{"formula": "ordered Pt2Ge0.5Si0.5", "sg": "P-6, #174", "xc": "PBEsol", "density [g/cc]": 16.48, "average nearest-neighbor distance [Å]": 2.464, "unit cell dimension a [Å]": 6.586, "lattice parameter c [Å]": 7.090, "d_avg (Pt site to first-shell neighbours) [Å]": 2.699}
{"formula": "tungsten titanium oxide (WTiO4)", "sg": "Pmn21, #31", "case": "under an applied pressure of 8 GPa", "xc": "LDA", "density of states within about 0.4 eV of the Fermi energy [states/eV per atom]": 0.406}